Simulation summary

[DFT-PBEsol] MnFe5In4 [P4/mmm]: net magnetic moment = 1.2 μB/atom
[MS-B86bl] Lu2Sc6SbAs7 [Imm2]: formation energy = -1.4 eV/atom
[WC] Rb2SrCdSb2 [P-4m2]: hole mass (harmonic mean over directions) = 0.693 m_e
[rVV10] C7H8N4S [P21], at 1 GPa: computed band gap = 2.3 eV
[SevenNet-0 (machine-learned potential)] Y6ScInN8 [C2/m], under biaxial strain of +2% in the (001) plane: volume = 15 Å³/atom
[MEAM (force field)] VNi [Amm2]: energy relative to the CsCl type structure = 50.35 meV/atom
[DFT-PBEsol] PdNi2Cu2In [P3m1]: lattice constant a = 4.150 Å, lattice constant c = 5.209 Å, density = 9.956 g/cm³, mean distance to the nearest neighbour = 2.514 Å
[DFT-HSE06] beta-cristobalite silicon(IV) oxide [I-42d], under biaxial strain of +1.2% in the (100) plane (remark: doubtful: two programs disagree under PBEsol): hole mass (harmonic mean over directions) = 2.266 m_e